Computed values

When SrFeSnBi in No. 139 (same cell size and shape as SrFePbBi) is calculated with PBEsol, the avg. NN distance r_NN is 2.966 Å and the ⟨d⟩ from the Sn site to its 4 NNs is 3.146 Å.

We ran PBE on Ti2GaAl in No. 47 ((001) in-plane biaxial strain of -2%) and found that its DOS near E_F (about ±0.2 eV) is 0.821 states/eV per atom, its strain-induced change in total energy is 9.654 meV per atom and its average in-plane normal stress (+ tensile, − compressive) is -4.175 GPa.

When CoNi3Cu2Sn6 in No. 164 is calculated with SevenNet-l3i5 (machine-learned potential), the enthalpy of formation is -0.1 eV atom⁻¹.

When K4HgCS in No. 160 ((0001) in-plane biaxial strain of -1%) is calculated with PBEsol, the out-of-plane strain ε_⊥ for the (0001) orientation is 0.462 %.